With rev-vdW-DF2, we obtain for SiH2I2 on the bare molybdenum (110) surface (coverage 0.89 per nm², reacted: split into Si (on Mo), 2 × H (on Mo) and 2 × I (on Mo), 2 Si-H and 2 I-Si bonds opened) a shortest bond from adsorbate Si to surface Mo of 2.45 Å. With rev-vdW-DF2, we obtain for SiClI2 adsorbed on Si-terminated t-MoSi2(112) a shortest Si–Mo bond length between adsorbate and surface of 2.47 Å, a shortest Si-Si bond length at the adsorbate/surface interface of 2.79 Å, a shortest I–Si bond length between adsorbate and surface of 2.78 Å, a Cl-Si bond length of the adsorbed species of 2.10 Å and a largest Si-I bond length inside the adsorbate of 2.70 Å.